Relaxed structures from a DFT study of Si on C's site near the interface of SiO2 on 4H-SiC(1-100)

They can include metastable forms and reference structures, such as a clean host or a free molecule. Learned potentials proposed many of the starting structures, and made any amorphous part.

A periodic cell (C79H4O69Si113), relaxed in r2SCAN:
265
Lattice="12.3112 0 0 0 10.0772 0 -0.1149 0.7693 25.09" pbc="T T T"
Si 7.554 4.992 0.064
Si 4.427 5.298 0.188
C 4.382 7.213 0.16
H 2.947 10.052 0.179
Si 1.362 5.328 0.332
C 1.25 7.214 0.269
Si 9.378 8.075 0.358
Si 10.611 5.368 0.586
C 5.996 4.563 1.021
Si 5.907 7.87 1.047
Si 6.006 2.692 1.131
Si 2.945 2.821 1.137
Si 2.884 7.789 1.145
C 9.181 9.808 1.057
Si 9.133 2.738 1.24
Si 12.223 2.716 1.193
C 9.059 4.551 1.165
C 12.208 4.601 1.221
C 2.942 4.71 1.197
C 2.956 9.66 1.206
C 6.061 9.727 1.158
C 12.16 9.682 1.207
C 10.335 7.061 1.438
Si 12.13 7.807 1.4
Si 4.51 0.248 2.032
Si 7.626 0.207 2.023
C 4.468 2.132 2.016
C 7.573 2.1 2.042
Si 1.434 0.235 2.059
Si 10.667 0.237 2.095
C 1.459 2.129 2.055
C 10.686 2.122 2.092
Si 6.1 5.228 2.835
C 6.156 7.134 2.794
C 9.454 7.031 2.855
C 3.045 7.162 2.931
Si 9.174 5.182 2.952
Si 12.285 5.228 3.014
Si 3.019 5.274 2.962
C 0.066 7.127 3.106
Si 7.761 7.75 3.642
Si 1.494 2.725 3.843
Si 4.547 2.734 3.802
Si 7.625 2.711 3.814
C 4.577 4.625 3.794
C 7.62 4.601 3.8
Si 4.611 7.77 3.771
C 7.683 9.634 3.779
C 1.495 9.665 3.842
C 4.58 9.657 3.799
Si 10.726 2.715 3.859
C 1.509 4.608 3.88
C 10.728 4.586 3.854
Si 10.813 7.735 3.922
Si 1.565 7.778 3.909
C 10.724 9.631 3.852
Si 3.044 0.208 4.712
Si 6.129 0.19 4.676
Si 9.194 0.191 4.721
Si 12.27 0.199 4.736
C 3.034 2.1 4.715
C 6.097 2.087 4.681
C 9.176 2.089 4.717
C 12.267 2.09 4.73
C 7.721 7.133 5.487
Si 1.516 5.242 5.648
Si 4.595 5.242 5.578
Si 7.663 5.24 5.57
Si 10.741 5.233 5.625
C 4.615 7.138 5.56
C 1.546 7.137 5.671
C 10.773 7.124 5.671
Si 6.172 7.755 6.421
Si 3.046 2.719 6.484
Si 6.126 2.714 6.454
Si 9.2 2.715 6.494
Si 12.274 2.717 6.5
C 3.067 4.608 6.507
C 6.127 4.606 6.459
C 9.199 4.604 6.488
C 12.275 4.606 6.52
Si -0.007 7.754 6.545
Si 3.089 7.756 6.51
Si 9.217 7.754 6.484
C -0.028 9.641 6.511
C 3.056 9.645 6.489
C 6.146 9.641 6.455
C 9.211 9.642 6.496
C 4.596 2.087 7.331
Si 4.605 10.269 7.35
C 1.499 2.09 7.369
C 7.66 2.088 7.357
C 10.744 2.098 7.403
Si 1.513 10.274 7.385
Si 7.675 10.273 7.368
Si 10.749 10.276 7.4
Si 6.133 5.233 8.229
C 6.17 7.127 8.211
Si 3.07 5.232 8.293
Si 9.21 5.236 8.268
Si 12.271 5.234 8.301
C -0.021 7.126 8.319
C 3.086 7.126 8.288
C 9.215 7.13 8.265
Si 1.495 2.705 9.138
Si 4.604 2.711 9.086
Si 7.667 2.714 9.128
C 7.661 4.601 9.104
Si 4.649 7.739 9.137
Si 7.686 7.756 9.147
C 4.613 9.623 9.12
C 7.687 9.641 9.143
Si 10.752 2.721 9.194
C 1.503 4.596 9.159
C 4.623 4.601 9.172
C 10.731 4.613 9.219
Si 1.533 7.75 9.172
Si 10.737 7.756 9.19
C 1.512 9.637 9.164
C 10.76 9.645 9.181
C 3.063 2.053 9.919
C 6.117 2.075 9.968
C 9.199 2.086 10.03
Si 3.074 10.232 10.012
Si 6.14 10.27 10.001
C -0.01 2.104 10.114
Si -0.016 10.277 10.091
Si 9.221 10.28 10.053
Si 1.499 5.24 10.926
Si 7.655 5.239 10.852
C 1.536 7.131 10.947
C 4.684 7.116 10.924
C 7.691 7.138 10.933
Si 4.662 5.222 10.985
Si 10.726 5.263 11.027
C 10.721 7.155 10.998
Si 3.046 2.701 11.619
Si 6.076 2.677 11.723
Si 9.215 2.689 11.805
C 3.049 4.59 11.752
C 9.129 4.566 11.786
Si 3.131 7.7 11.78
Si -0.019 7.769 11.815
Si 6.187 7.802 11.83
C 3.088 9.571 11.797
C 6.15 9.676 11.768
C 9.229 9.697 11.845
Si -0.007 2.757 11.933
C 6.217 4.55 11.865
C -0.032 4.653 11.928
Si 9.186 7.82 11.875
C -0.01 9.631 11.89
C 4.524 2.089 12.599
C 7.611 2.113 12.645
C 1.62 2.049 12.655
C 10.743 2.091 12.723
Si 1.58 10.219 12.698
Si 4.603 10.276 12.66
Si 7.657 10.323 12.688
Si 10.77 10.296 12.8
O 8.702 4.941 13.16
O 3.314 6.927 13.235
O 12.249 7.11 13.316
Si 7.158 4.447 13.532
Si 3.01 5.337 13.459
O 6.392 7.479 13.455
O 8.987 7.554 13.505
Si 0.098 5.511 13.608
H 10.675 2.481 13.749
O 7.311 2.834 13.896
O 2.126 2.526 13.955
Si 3.771 2.768 14.133
H 4.639 9.815 14.063
O 1.578 5.257 14.195
O 1.74 9.702 14.227
O 7.617 9.698 14.2
O 4.014 4.395 14.336
Si 7.663 8.066 14.334
O 10.829 9.838 14.376
O 11.39 5.08 14.777
O 6.644 5.118 14.873
O 4.197 2.051 15.49
Si 1.76 8.971 15.669
O 2.782 7.704 15.757
O 7.651 7.747 15.919
O 0.233 8.492 15.947
Si 11.184 9.379 15.895
Si 11.346 4.632 16.327
O 11.071 3.034 16.359
Si 6.1 5.136 16.392
O 5.058 6.376 16.476
O 9.951 8.616 16.573
O 2.269 10.063 16.768
O 11.498 0.555 16.856
Si 4.199 2.809 16.922
Si 3.973 7.496 16.853
O 5.496 3.745 16.956
O 10.112 5.365 17.043
O 2.97 3.848 17.086
O 0.447 4.888 17.119
O 4.611 8.998 17.101
Si 8.514 8.267 17.227
O 7.406 5.245 17.288
Si 11.722 2.01 17.431
O 0.968 2.379 17.667
Si 3.578 10.12 17.738
Si 1.54 3.893 17.816
O 4.161 1.546 17.941
Si 8.81 5.459 17.996
O 7.754 9.523 17.961
O 3.242 7.084 18.249
O 8.729 7.07 18.338
O 11.059 2.238 18.881
O 8.917 4.268 19.107
O 3.193 9.566 19.216
O 1.804 4.29 19.358
O 9.692 9.816 19.456
Si 8.072 10.107 19.471
Si 3.427 7.994 19.585
O 7.895 1.684 19.724
O 4.96 7.792 20.032
O 12.028 8.253 20.03
Si 8.56 3.139 20.25
Si 11.299 2.171 20.483
O 7.147 9.207 20.521
Si 10.884 9.349 20.452
O 2.288 7.56 20.636
Si 1.189 4.367 20.849
O 11.641 10.716 20.898
O 0.153 3.139 21.027
O 0.418 5.795 20.987
Si 0.722 7.39 21.005
O 9.886 2.684 21.072
Si 6.154 7.997 21.113
O 7.746 4.048 21.339
O 6.854 6.526 21.262
O 9.995 8.633 21.555
O 2.388 4.177 21.953
Si 7.771 5.48 22.121
O 9.21 6.284 22.34
O 0.475 7.961 22.506
O 5.265 8.249 22.469
Si 9.31 7.876 22.741
O 7.741 8.276 23.064
O 2.77 9.008 23.157
Si 2.66 4.546 23.502
O 7.29 5.117 23.639
Si 4.321 8.91 23.588
Si 1.228 8.819 23.652
O 0.637 10.346 23.675
O 4.924 10.446 23.695
O 10.436 1.069 23.814
O 4.011 5.453 23.761
O 7.58 0.983 23.851
O 1.375 5.468 23.916
O 10.104 8.523 24.021
H 10.654 6.172 24.221
Si 6.074 1.14 24.534
Si 9.014 1.419 24.525
Si 11.903 1.115 24.57
O 2.773 3.299 24.58
O 5.834 2.739 24.731
Si 7.391 7.971 24.685
O 12.175 2.721 24.805
O 9.015 3.017 24.764

A periodic cell (C79H4O69Si113, charge +1, net moment 1 μB), relaxed in r2SCAN:
265
Lattice="12.3112 0 0 0 10.0772 0 -0.1149 0.7693 25.09" pbc="T T T"
Si 7.606 4.925 0.069
Si 4.495 5.278 0.181
C 1.442 7.19 0.204
C 4.535 7.202 0.163
H 3.001 10.051 0.182
Si 10.712 5.109 0.347
Si 1.449 5.296 0.295
C 10.72 7.008 0.302
C 6.043 4.55 1.033
Si 2.99 2.801 1.121
C 9.131 4.511 1.138
Si 2.988 7.78 1.133
Si 5.983 7.885 1.148
Si 6.045 2.679 1.161
Si 12.27 2.659 1.159
C 12.276 4.546 1.169
C 3 4.692 1.184
Si 12.263 7.776 1.184
C 3.004 9.645 1.204
C 12.201 9.646 1.193
C 6.099 9.725 1.21
C 9.185 9.72 1.22
Si 9.171 2.676 1.253
Si 9.296 7.874 1.254
C 1.497 2.099 2.032
C 4.498 2.122 2.024
Si 1.465 0.209 2.052
Si 4.526 0.243 2.063
Si 7.627 0.218 2.125
Si 10.723 0.222 2.131
C 7.601 2.098 2.079
C 10.734 2.097 2.093
Si 6.09 5.223 2.862
Si 9.152 5.215 2.909
Si 12.258 5.209 2.949
C 6.112 7.132 2.867
C 9.189 7.122 2.936
C 12.255 7.113 2.934
C 3.017 7.153 2.917
Si 3.014 5.263 2.95
Si 1.485 2.719 3.825
Si 4.537 2.73 3.815
Si 7.624 2.722 3.843
C 1.484 4.609 3.842
C 4.562 4.619 3.799
C 7.618 4.613 3.798
C 10.7 4.608 3.815
Si 1.483 7.762 3.835
Si 4.556 7.768 3.809
Si 7.638 7.754 3.822
C 1.47 9.649 3.829
C 4.558 9.655 3.824
Si 10.72 2.721 3.854
Si 10.734 7.747 3.857
C 7.641 9.636 3.862
C 10.714 9.633 3.869
Si 3.014 0.199 4.722
Si 6.093 0.201 4.728
Si 12.257 0.199 4.745
C 3.014 2.094 4.709
C 6.083 2.095 4.697
C 9.174 2.093 4.723
C 12.257 2.095 4.721
Si 9.179 0.196 4.753
Si 1.481 5.235 5.624
Si 4.566 5.238 5.589
Si 7.635 5.237 5.593
Si 10.713 5.235 5.605
C 1.486 7.131 5.61
C 4.571 7.134 5.58
C 7.647 7.129 5.588
C 10.724 7.125 5.615
Si 3.017 2.716 6.486
Si 6.099 2.714 6.473
Si 9.185 2.715 6.505
Si 12.253 2.717 6.5
C 3.03 4.606 6.495
C 6.098 4.602 6.466
C 9.18 4.604 6.483
C 12.245 4.606 6.501
Si 3.032 7.752 6.497
Si 6.111 7.755 6.483
Si 9.185 7.754 6.503
Si 12.259 7.752 6.517
C 3.02 9.64 6.492
C 6.107 9.642 6.49
C 9.19 9.641 6.514
C 12.258 9.639 6.51
C 4.564 2.086 7.335
C 1.473 2.088 7.368
C 7.64 2.088 7.36
C 10.726 2.096 7.404
Si 1.483 10.271 7.395
Si 4.565 10.268 7.371
Si 7.648 10.272 7.388
Si 10.728 10.275 7.413
Si 6.104 5.23 8.243
C 6.127 7.123 8.246
Si 3.036 5.229 8.29
Si 9.189 5.234 8.272
Si 12.243 5.232 8.292
C 3.043 7.123 8.275
C 9.193 7.127 8.272
C 12.256 7.125 8.294
Si 1.468 2.703 9.143
Si 4.574 2.709 9.094
Si 7.644 2.712 9.135
C 7.638 4.599 9.102
C 4.578 9.62 9.132
Si 10.732 2.718 9.2
C 1.473 4.593 9.153
C 4.591 4.598 9.171
C 10.71 4.61 9.214
Si 1.497 7.748 9.166
Si 4.605 7.737 9.153
Si 7.658 7.753 9.162
Si 10.714 7.754 9.195
C 1.483 9.634 9.167
C 7.662 9.637 9.155
C 10.739 9.642 9.187
C 3.033 2.05 9.922
C 6.092 2.072 9.967
C 9.178 2.081 10.03
Si 3.043 10.23 10.024
Si 6.112 10.266 10.01
C -0.033 2.102 10.119
Si -0.039 10.275 10.102
Si 9.199 10.276 10.063
Si 1.474 5.237 10.924
Si 7.635 5.236 10.854
C 1.507 7.128 10.939
C 4.652 7.113 10.934
C 7.669 7.134 10.942
Si 4.637 5.22 10.991
Si 10.708 5.259 11.026
C 10.701 7.152 10.998
Si 3.022 2.699 11.624
Si 6.055 2.674 11.725
Si 9.197 2.683 11.806
C 3.024 4.588 11.751
C 9.113 4.56 11.778
Si 3.1 7.698 11.786
Si -0.041 7.767 11.818
Si 6.162 7.798 11.842
C 3.062 9.568 11.804
C 6.126 9.672 11.775
Si -0.027 2.755 11.943
C 6.197 4.548 11.865
C -0.051 4.65 11.925
Si 9.166 7.816 11.883
C -0.029 9.629 11.897
C 9.209 9.693 11.852
C 4.503 2.086 12.593
C 7.591 2.109 12.642
C 1.6 2.047 12.665
C 10.722 2.087 12.729
Si 1.561 10.218 12.711
Si 4.58 10.273 12.665
Si 7.636 10.32 12.694
Si 10.752 10.291 12.808
O 8.693 4.938 13.149
O 3.277 6.926 13.239
O 12.234 7.106 13.317
Si 7.152 4.443 13.529
Si 2.99 5.333 13.461
O 6.375 7.479 13.467
O 8.97 7.55 13.511
Si 0.083 5.506 13.606
H 10.65 2.479 13.754
O 7.296 2.83 13.893
O 2.116 2.526 13.962
Si 3.762 2.769 14.13
H 4.615 9.815 14.068
O 1.56 5.247 14.198
O 1.736 9.705 14.239
O 7.6 9.697 14.206
O 4.009 4.397 14.326
Si 7.651 8.066 14.345
O 10.825 9.824 14.38
O 11.375 5.067 14.769
O 6.678 5.12 14.878
O 4.213 2.05 15.479
Si 1.771 8.97 15.679
O 2.8 7.707 15.767
O 7.66 7.758 15.935
Si 11.199 9.37 15.896
O 0.247 8.482 15.953
Si 11.35 4.633 16.322
O 11.07 3.036 16.371
Si 6.124 5.14 16.391
O 5.1 6.394 16.439
O 9.974 8.606 16.587
O 11.519 0.555 16.843
Si 4.023 7.513 16.827
O 2.282 10.057 16.782
Si 4.212 2.817 16.905
O 5.505 3.756 16.949
O 2.976 3.853 17.041
O 10.122 5.381 17.03
O 0.454 4.893 17.109
O 4.648 9.022 17.07
Si 8.538 8.263 17.237
O 7.416 5.237 17.311
Si 11.738 2.007 17.424
O 0.981 2.387 17.663
Si 3.61 10.131 17.723
Si 1.558 3.899 17.788
O 4.173 1.562 17.933
Si 8.832 5.459 17.995
O 7.809 9.528 17.994
O 3.357 7.081 18.249
O 8.741 7.067 18.351
O 11.079 2.21 18.883
O 8.974 4.268 19.104
O 3.267 9.566 19.21
O 1.859 4.302 19.326
O 9.755 9.765 19.517
Si 8.153 10.108 19.493
Si 3.504 7.999 19.574
O 7.98 1.679 19.736
O 12.084 8.236 20.031
O 5.011 7.813 20.118
Si 8.636 3.137 20.246
Si 11.363 2.172 20.476
Si 10.974 9.346 20.492
O 2.362 7.527 20.596
O 7.243 9.223 20.571
Si 1.262 4.357 20.82
O 11.723 0.647 20.905
O 0.23 3.131 21.004
O 0.481 5.779 20.98
Si 0.804 7.367 20.968
O 9.96 2.701 21.085
Si 6.248 8.025 21.122
O 7.798 4.048 21.325
O 6.985 6.587 21.321
O 10.157 8.693 21.697
O 2.47 4.163 21.921
Si 7.867 5.468 22.106
O 9.333 6.227 22.287
O 0.62 7.952 22.465
O 5.537 8.307 22.573
Si 9.617 7.743 22.811
O 2.923 8.973 23.104
O 8.201 8.329 23.396
Si 2.732 4.522 23.471
O 7.391 5.11 23.63
Si 1.377 8.803 23.596
Si 4.455 8.919 23.599
O 0.738 10.314 23.678
O 4.949 10.48 23.745
O 4.074 5.445 23.753
O 10.454 0.832 23.891
O 7.608 0.861 23.932
O 1.438 5.431 23.884
H 10.658 5.445 24.035
O 10.7 8.058 24.008
Si 11.95 1.04 24.558
Si 6.119 1.13 24.583
Si 9.05 1.216 24.616
O 2.837 3.282 24.563
O 5.913 2.734 24.758
O 12.169 2.658 24.768
O 9.066 2.83 24.826
Si 7.594 7.914 24.853

A periodic cell (C79H4O69Si113, charge +2), relaxed in r2SCAN:
265
Lattice="12.3112 0 0 0 10.0772 0 -0.1149 0.7693 25.09" pbc="T T T"
Si 7.599 4.894 0.053
Si 4.498 5.271 0.176
C 1.436 7.191 0.201
C 4.581 7.201 0.157
H 3.005 10.054 0.178
Si 10.699 5.083 0.329
Si 1.45 5.294 0.289
C 10.663 6.987 0.252
C 6.044 4.55 1.032
Si 2.991 2.803 1.115
C 9.124 4.508 1.135
Si 2.994 7.785 1.14
Si 6.044 2.677 1.165
Si 12.27 2.662 1.155
C 12.27 4.554 1.161
C 3.001 4.697 1.181
Si 12.268 7.792 1.197
Si 5.986 7.899 1.195
C 3.009 9.647 1.199
C 6.11 9.726 1.208
C 9.182 9.733 1.215
C 12.197 9.652 1.188
Si 9.167 2.672 1.256
Si 9.307 7.914 1.285
C 1.497 2.104 2.028
C 4.498 2.124 2.023
Si 1.469 0.215 2.053
Si 4.525 0.247 2.067
Si 7.626 0.229 2.136
Si 10.728 0.234 2.138
C 7.6 2.102 2.084
C 10.734 2.103 2.092
Si 6.09 5.221 2.867
Si 9.15 5.214 2.908
Si 12.255 5.211 2.948
C 6.117 7.132 2.882
C 9.188 7.126 2.927
C 12.25 7.116 2.931
C 3.02 7.156 2.916
Si 3.015 5.264 2.95
Si 1.485 2.724 3.826
Si 4.537 2.732 3.82
C 1.482 4.614 3.838
C 4.562 4.622 3.798
C 7.619 4.618 3.799
C 10.698 4.613 3.812
Si 1.486 7.768 3.839
Si 4.551 7.775 3.824
Si 7.638 7.763 3.841
C 1.47 9.653 3.825
C 4.56 9.659 3.824
Si 7.625 2.726 3.85
Si 10.72 2.726 3.858
Si 10.739 7.757 3.869
C 7.643 9.641 3.865
C 10.714 9.639 3.869
Si 3.014 0.205 4.727
Si 6.092 0.207 4.737
C 3.013 2.099 4.709
C 6.084 2.1 4.699
C 9.175 2.099 4.725
C 12.258 2.1 4.72
Si 9.18 0.203 4.763
Si 12.26 0.206 4.751
Si 1.481 5.239 5.626
Si 4.566 5.24 5.594
Si 7.636 5.24 5.6
Si 10.712 5.238 5.61
C 1.485 7.135 5.607
C 4.571 7.137 5.584
C 7.649 7.132 5.593
C 10.722 7.129 5.616
Si 3.016 2.72 6.491
Si 6.1 2.719 6.48
Si 9.185 2.72 6.513
Si 12.254 2.722 6.505
C 3.029 4.61 6.494
C 6.098 4.606 6.467
C 9.181 4.609 6.485
C 12.245 4.61 6.5
Si 3.031 7.757 6.503
Si 6.111 7.761 6.492
Si 9.186 7.759 6.513
Si 12.261 7.758 6.522
C 3.02 9.644 6.492
C 6.107 9.646 6.493
C 9.191 9.645 6.517
C 12.258 9.644 6.51
C 4.564 2.09 7.336
C 1.473 2.092 7.37
C 7.641 2.092 7.362
C 10.727 2.1 7.406
Si 1.484 10.276 7.401
Si 4.565 10.273 7.378
Si 7.649 10.277 7.395
Si 10.729 10.28 7.421
Si 6.104 5.234 8.249
C 6.127 7.127 8.249
Si 3.036 5.233 8.294
Si 9.19 5.238 8.279
Si 12.244 5.236 8.296
C 3.042 7.127 8.276
C 9.194 7.131 8.275
C 12.256 7.129 8.294
Si 1.468 2.708 9.148
Si 4.574 2.713 9.099
Si 7.645 2.716 9.141
C 7.638 4.603 9.104
C 4.578 9.624 9.134
Si 10.734 2.722 9.206
C 1.474 4.597 9.153
C 4.591 4.602 9.172
C 10.71 4.613 9.216
Si 4.605 7.741 9.158
Si 1.497 7.753 9.171
Si 7.659 7.757 9.168
Si 10.715 7.758 9.201
C 1.484 9.639 9.169
C 7.663 9.642 9.157
C 10.74 9.646 9.19
C 3.033 2.055 9.925
C 6.092 2.076 9.969
C 9.179 2.086 10.033
Si 3.043 10.235 10.03
Si 6.112 10.27 10.016
C -0.032 2.106 10.122
Si -0.038 10.28 10.108
Si 9.2 10.28 10.069
Si 1.475 5.241 10.928
Si 7.634 5.24 10.858
C 1.508 7.132 10.94
C 4.653 7.118 10.936
C 7.669 7.138 10.943
Si 4.636 5.225 10.996
Si 10.71 5.262 11.031
C 10.702 7.155 11
Si 3.022 2.703 11.629
Si 6.053 2.678 11.729
Si 9.2 2.685 11.81
C 3.024 4.592 11.753
C 9.111 4.564 11.783
Si 3.1 7.703 11.79
Si -0.04 7.772 11.822
Si 6.163 7.802 11.845
C 3.063 9.573 11.806
C 6.127 9.676 11.778
Si -0.026 2.759 11.948
C 6.197 4.552 11.866
C -0.05 4.654 11.927
Si 9.167 7.819 11.886
C -0.028 9.632 11.899
C 9.211 9.696 11.855
C 4.503 2.09 12.596
C 7.591 2.113 12.647
C 1.602 2.05 12.671
C 10.722 2.09 12.733
Si 1.562 10.22 12.717
Si 4.58 10.277 12.67
Si 7.638 10.321 12.7
Si 10.754 10.293 12.815
O 8.693 4.94 13.151
O 3.278 6.93 13.24
O 12.236 7.11 13.319
Si 7.149 4.449 13.532
Si 2.99 5.337 13.467
O 6.376 7.48 13.467
O 8.97 7.549 13.512
Si 0.084 5.511 13.61
H 10.65 2.483 13.758
O 7.302 2.834 13.892
O 2.118 2.528 13.966
Si 3.765 2.772 14.137
H 4.617 9.817 14.072
O 1.56 5.249 14.2
O 1.74 9.702 14.242
O 7.601 9.696 14.209
O 4.011 4.4 14.328
Si 7.651 8.064 14.348
O 10.828 9.825 14.383
O 11.371 5.068 14.766
O 6.668 5.123 14.878
O 4.222 2.051 15.481
Si 1.775 8.968 15.684
O 2.804 7.705 15.772
O 7.661 7.752 15.935
Si 11.201 9.369 15.9
O 0.25 8.481 15.957
Si 11.356 4.634 16.32
O 11.073 3.037 16.366
Si 6.128 5.138 16.396
O 5.105 6.392 16.453
O 9.976 8.601 16.587
O 11.517 0.553 16.849
Si 4.025 7.511 16.834
O 2.286 10.057 16.785
Si 4.22 2.815 16.91
O 5.512 3.753 16.957
O 2.983 3.851 17.041
O 10.136 5.386 17.037
O 0.463 4.893 17.099
O 4.65 9.018 17.081
Si 8.54 8.258 17.234
O 7.431 5.229 17.301
Si 11.74 2.009 17.421
O 0.983 2.386 17.663
Si 3.613 10.131 17.726
Si 1.562 3.899 17.781
O 4.179 1.56 17.937
Si 8.84 5.459 17.991
O 7.81 9.523 17.989
O 3.357 7.08 18.257
O 8.741 7.065 18.354
O 11.079 2.218 18.88
O 8.98 4.271 19.106
O 3.265 9.568 19.216
O 1.857 4.306 19.32
O 9.763 9.767 19.508
Si 8.16 10.108 19.48
Si 3.505 8.003 19.575
O 7.983 1.675 19.726
O 12.101 8.241 20.02
O 5.011 7.819 20.129
Si 8.641 3.13 20.232
Si 11.365 2.178 20.47
Si 10.991 9.354 20.467
O 2.373 7.531 20.612
O 7.261 9.221 20.572
Si 1.261 4.36 20.811
O 11.731 0.652 20.899
O 0.227 3.138 21.009
O 0.483 5.783 20.984
Si 0.813 7.368 20.961
O 9.959 2.695 21.084
Si 6.258 8.029 21.11
O 7.793 4.035 21.315
O 6.995 6.592 21.325
O 10.181 8.689 21.679
O 2.472 4.165 21.915
Si 7.863 5.452 22.087
O 9.335 6.212 22.279
O 0.616 7.956 22.465
O 5.573 8.315 22.582
Si 9.635 7.726 22.767
O 2.936 8.96 23.114
O 8.249 8.335 23.415
Si 2.734 4.523 23.46
O 7.391 5.095 23.616
Si 1.383 8.806 23.585
Si 4.474 8.924 23.589
O 4.076 5.449 23.75
O 0.748 10.316 23.68
O 4.949 10.488 23.745
O 10.457 0.829 23.888
O 7.61 0.858 23.928
O 1.44 5.434 23.881
H 10.65 5.421 24.016
O 10.695 8.06 24.002
Si 11.954 1.046 24.548
Si 6.123 1.135 24.576
Si 9.053 1.223 24.602
O 2.84 3.286 24.559
O 5.92 2.737 24.761
O 12.167 2.662 24.765
O 9.065 2.834 24.825
Si 7.619 7.882 24.831
